Simulation summary

Crystal  System  Method  C–C separation in the transition state of the bond undergoing scission [Å]  TS imaginary mode frequency with a frozen slab (absolute value) [1/cm]  Transition-state net Bader charge of the adsorbate [e]  ZPVE correction to the forward barrier height [eV]
reaction CCO* → CO* + C* on Ir(111) precovered with 3.9 CO per nm²  1.03 nm² cell  rev-vdW-DF2  1.86  440  -0.48  -0.06